{"compound": "CH3/Mo(321)", "method": "detailed balance with unit sticking on optB88-vdW//rev-vdW-DF2", "remark": "the same calculation in rev-vdW-DF2 missed its lab check on binding energies", "log10 of the desorption rate constant in s⁻¹ (200 °C)": -12.3, "log10 of the desorption rate constant in s⁻¹ (300 °C)": -7.4, "log10 of the desorption rate constant in s⁻¹ (400 °C)": -4.0}